Calculated properties

* a-InGaZnO4, O atom (bonded to 2 In and 1 Zn; 2.50 Å from the defect) at interstitial H (charge +1; as a hydroxyl; nearest metals Zn at 2.5 Å, Ga at 2.5 Å, In at 2.6 Å, In at 3.4 Å and In at 3.4 Å): r2SCAN (remark: not checked against measurements; a learned potential made the glass; without the cell's charged background, about 0.2 eV higher per unit of positive charge; with the core hole its sign may differ) O 1s BE shift (initial state only) vs. mean O BE of the defect-free film -0.43 eV, O 1s binding energy shift without final-state effects, relative to the same atom in the absence of the defect 0.19 eV